First-principles data

## PdAg2Ga8 in C2/m
r²SCAN results
Ag-site V_zz: 5.59 ×10²¹ V/m²
asymmetry parameter of the electric field gradient at Ag: 0.36

## CdFeSn(PO4)3 in R3c
r2SCAN+U results
P-site V_zz: -1.58 ×10²¹ V/m²
asymmetry parameter of the electric field gradient at P: 0.97

## BaAg2Ga2 in I4/mmm
r²SCAN results
Ba-site V_zz: -0.38 ×10²¹ V/m²
asymmetry parameter of the electric field gradient at Ba: 0.00
unsigned quadrupole coupling constant (QCC) of Ba: 2.17 MHz
highest nuclear quadrupole resonance frequency of barium: 1.09 MHz
Ag-site V_zz: 9.14 ×10²¹ V/m²
asymmetry parameter of the electric field gradient at Ag: 0.00

## VW5Cr4 in P4/mmm
r²SCAN results
V-site V_zz: 1.31 ×10²¹ V/m²
asymmetry parameter of the electric field gradient at V: 0.00
unsigned quadrupole coupling constant (QCC) of V: 1.65 MHz
highest nuclear quadrupole resonance frequency of vanadium: 0.354 MHz

## ScZr2Cu in P4mm
r²SCAN results
Sc-site V_zz: -0.36 ×10²¹ V/m²
asymmetry parameter of the electric field gradient at Sc: 0.00
unsigned quadrupole coupling constant (QCC) of Sc: 1.92 MHz
highest nuclear quadrupole resonance frequency of scandium: 0.411 MHz
Cu-site V_zz: -1.95 ×10²¹ V/m²
asymmetry parameter of the electric field gradient at Cu: 0.00

## MgScGaS4 in Pnma
r²SCAN results
Mg-site V_zz: 0.135 ×10²¹ V/m²
asymmetry parameter of the electric field gradient at Mg: 0.51
unsigned quadrupole coupling constant (QCC) of Mg: 0.650 MHz
highest nuclear quadrupole resonance frequency of magnesium: 0.186 MHz
Sc-site V_zz: 0.57 ×10²¹ V/m²
asymmetry parameter of the electric field gradient at Sc: 0.84

## Zr3Cu2 in I4/mmm
r²SCAN results
Cu-site V_zz: 0.51 ×10²¹ V/m²
asymmetry parameter of the electric field gradient at Cu: 0.00
unsigned quadrupole coupling constant (QCC) of Cu: 2.72 MHz
highest nuclear quadrupole resonance frequency of copper: 1.36 MHz

## CaScSe2 in R-3m
r²SCAN results
Ca-site V_zz: -0.30 ×10²¹ V/m²
asymmetry parameter of the electric field gradient at Ca: 0.00
unsigned quadrupole coupling constant (QCC) of Ca: 0.299 MHz
highest nuclear quadrupole resonance frequency of calcium: 0.064 MHz
Sc-site V_zz: -0.26 ×10²¹ V/m²
asymmetry parameter of the electric field gradient at Sc: 0.00

## Tb3Ni6Ga2 in Im-3m
r²SCAN results
Ni-site V_zz: -2.90 ×10²¹ V/m²
asymmetry parameter of the electric field gradient at Ni: 0.06
unsigned quadrupole coupling constant (QCC) of Ni: 11.4 MHz
highest nuclear quadrupole resonance frequency of nickel: 5.68 MHz
Ga-site V_zz: 4.33 ×10²¹ V/m²
asymmetry parameter of the electric field gradient at Ga: 0.00

## ScHf4Ti in C2
r²SCAN results
Sc-site V_zz: 2.03 ×10²¹ V/m²
asymmetry parameter of the electric field gradient at Sc: 0.35
unsigned quadrupole coupling constant (QCC) of Sc: 10.8 MHz
highest nuclear quadrupole resonance frequency of scandium: 2.29 MHz
Ti-site V_zz: 2.56 ×10²¹ V/m²
asymmetry parameter of the electric field gradient at Ti: 0.48

## Ra2YCo3O7 in P2/m
r2SCAN+U results
Ra-site V_zz: -24.5 ×10²¹ V/m²
asymmetry parameter of the electric field gradient at Ra: 0.59
Y-site V_zz: -1.08 ×10²¹ V/m²
asymmetry parameter of the electric field gradient at Y: 0.22

## Rb2Cd2PoO6 in C2/m
r²SCAN results
Po-site V_zz: 6.55 ×10²¹ V/m²
asymmetry parameter of the electric field gradient at Po: 0.52

## Cd4Be3Si3O12S in P-43n
r²SCAN results
Cd-site V_zz: -4.50 ×10²¹ V/m²
asymmetry parameter of the electric field gradient at Cd: 0.00
Be-site V_zz: -0.015 ×10²¹ V/m²
asymmetry parameter of the electric field gradient at Be: 0.00
unsigned quadrupole coupling constant (QCC) of Be: 0.019 MHz
highest nuclear quadrupole resonance frequency of beryllium: 0.010 MHz

## Ca6Ag2Ga in Fmmm
r²SCAN results
Ag-site V_zz: -1.14 ×10²¹ V/m²
asymmetry parameter of the electric field gradient at Ag: 0.41
Ga-site V_zz: 0.47 ×10²¹ V/m²
asymmetry parameter of the electric field gradient at Ga: 0.67
unsigned quadrupole coupling constant (QCC) of Ga: 1.96 MHz
highest nuclear quadrupole resonance frequency of gallium: 1.05 MHz

## Ti8NiSn2 in Cm
r²SCAN results
Ni-site V_zz: 8.65 ×10²¹ V/m²
asymmetry parameter of the electric field gradient at Ni: 0.29
unsigned quadrupole coupling constant (QCC) of Ni: 33.9 MHz
highest nuclear quadrupole resonance frequency of nickel: 17.2 MHz

## YbHgO2 in R-3m
r²SCAN results
O-site V_zz: 7.93 ×10²¹ V/m²
asymmetry parameter of the electric field gradient at O: 0.01
unsigned quadrupole coupling constant (QCC) of O: 4.91 MHz
highest nuclear quadrupole resonance frequency of oxygen: 1.47 MHz

## LaIn3Cl6 in P21/c
r2SCAN+rVV10 results
La-site V_zz: 3.94 ×10²¹ V/m²
asymmetry parameter of the electric field gradient at La: 0.93
unsigned quadrupole coupling constant (QCC) of La: 19.6 MHz
highest nuclear quadrupole resonance frequency of lanthanum: 3.82 MHz

## SrYCu2O5 in P4/mmm
r²SCAN results
Sr-site V_zz: 5.54 ×10²¹ V/m²
asymmetry parameter of the electric field gradient at Sr: 0.00
unsigned quadrupole coupling constant (QCC) of Sr: 40.8 MHz
highest nuclear quadrupole resonance frequency of strontium: 6.81 MHz
Y-site V_zz: -2.72 ×10²¹ V/m²
asymmetry parameter of the electric field gradient at Y: 0.00

## Y2CoB10 in Pbam
r²SCAN results
Y-site V_zz: 2.30 ×10²¹ V/m²
asymmetry parameter of the electric field gradient at Y: 0.21
Co-site V_zz: 5.06 ×10²¹ V/m²
asymmetry parameter of the electric field gradient at Co: 0.30
unsigned quadrupole coupling constant (QCC) of Co: 51.4 MHz
highest nuclear quadrupole resonance frequency of cobalt: 10.9 MHz

## Na2Sc2NpSe6 in C2/m
r2SCAN+rVV10 results
Na-site V_zz: -0.174 ×10²¹ V/m²
asymmetry parameter of the electric field gradient at Na: 0.16
unsigned quadrupole coupling constant (QCC) of Na: 0.437 MHz
highest nuclear quadrupole resonance frequency of sodium: 0.219 MHz
Sc-site V_zz: 0.25 ×10²¹ V/m²
asymmetry parameter of the electric field gradient at Sc: 0.26

## SmRu2B2 in Fddd
r²SCAN results
Ru-site V_zz: 11.5 ×10²¹ V/m²
asymmetry parameter of the electric field gradient at Ru: 0.63
unsigned quadrupole coupling constant (QCC) of Ru: 128 MHz
highest nuclear quadrupole resonance frequency of ruthenium: 35.9 MHz
B-site V_zz: -1.17 ×10²¹ V/m²
asymmetry parameter of the electric field gradient at B: 0.64

## Sr2CaAu4Zn3 in P-4m2
r²SCAN results
Sr-site V_zz: 2.05 ×10²¹ V/m²
asymmetry parameter of the electric field gradient at Sr: 0.09
unsigned quadrupole coupling constant (QCC) of Sr: 15.1 MHz
highest nuclear quadrupole resonance frequency of strontium: 2.52 MHz
Ca-site V_zz: 1.44 ×10²¹ V/m²
asymmetry parameter of the electric field gradient at Ca: 0.00

## CrFeCo2 in P4/mmm
r²SCAN results
Co-site V_zz: 1.29 ×10²¹ V/m²
asymmetry parameter of the electric field gradient at Co: 0.23
unsigned quadrupole coupling constant (QCC) of Co: 13.1 MHz
highest nuclear quadrupole resonance frequency of cobalt: 2.79 MHz

## Sc3HfZr2N6 in C2/m
r²SCAN results
Hf-site V_zz: -1.49 ×10²¹ V/m²
asymmetry parameter of the electric field gradient at Hf: 0.07
unsigned quadrupole coupling constant (QCC) of Hf: 122 MHz
highest nuclear quadrupole resonance frequency of hafnium: 26.1 MHz
Zr-site V_zz: 0.14 ×10²¹ V/m²
asymmetry parameter of the electric field gradient at Zr: 0.14